Computed values

compound; system; functional; remark; bond dissociation energy at 0 K [eV]
VCl2(SH) + Cl channel of gas-phase VCl3(SH) dissociation; -; ωB97M-V//ωB97X-D3(BJ); "not checked against measurements; unsure, as CCSD(T) disagrees"; 2.99
the gas-phase dissociation CuCl(C2H4) → CuCl + C2H4; -; PBE0-D3(BJ)//ωB97X-D3(BJ); not checked against measurements; 1.70
AlH2(C2H4) + H channel of gas-phase AlH3(C2H4) dissociation; -; PBE0-D3(BJ)//ωB97X-D3(BJ); not checked against measurements; 2.60
WF2 + O channel of gas-phase WOF2 dissociation; -; B2GP-PLYP-D3(BJ)//ωB97X-D3(BJ); "not checked against measurements; a ground state's spin is unsure"; 7.62
Ti(GeH3)Cl2 + Cl channel of gas-phase Ti(GeH3)Cl3 dissociation; -; r2SCAN-D4//ωB97X-D3(BJ); not checked against measurements; 4.49
gas-phase dissociation Se(NEtMe)(OH) → Se(NEtMe) + OH; -; B2GP-PLYP-D3(BJ)//ωB97X-D3(BJ); not checked against measurements; 2.51
CF3CF=CHF(g) dissociating to CF3CCHF(g) and F(g); parent molecule: (Z)-1,2,3,3,3-pentafluoropropene; PBE0-D3(BJ)//ωB97X-D3(BJ); not checked against measurements; 5.12
SnI + Cl channel of gas-phase SnClI dissociation; -; CCSD(T)//ωB97X-D3(BJ); not checked against measurements; 3.78
the gas-phase dissociation ZnMe(NSi2H6) → Zn(NSi2H6) + CH3; -; PBE0-D3(BJ)//ωB97X-D3(BJ); not checked against measurements; 3.16
gas-phase dissociation BCpCl2 → BCpCl + Cl; -; ωB97M-V//ωB97X-D3(BJ); not checked against measurements; 5.01
dissociation of gaseous MoF3(NH2) into MoF3 and NH2; -; PBE0-D3(BJ)//ωB97X-D3(BJ); not checked against measurements; 2.86
dissociation of gaseous ZrF(OH)3 into ZrF(OH)2 and OH; -; B2GP-PLYP-D3(BJ)//ωB97X-D3(BJ); not checked against measurements; 5.45
gas-phase dissociation SnCl(NMe2) → Sn(NMe2) + Cl; -; ωB97M-V//ωB97X-D3(BJ); not checked against measurements; 4.14
gas-phase dissociation CH3C≡CH → C2H + CH3; parent molecule: propyne; PBE0-D3(BJ)//ωB97X-D3(BJ); not checked against measurements; 5.48
the gas-phase dissociation TiCl2Br2 → TiCl2Br + Br; -; CCSD(T)//ωB97X-D3(BJ); "not checked against measurements; some of this molecule's thresholds have a large triples correction"; 3.31
dissociation of gaseous MnCl(CO) into MnCl and CO; -; PBE0-D3(BJ)//ωB97X-D3(BJ); not checked against measurements; 0.74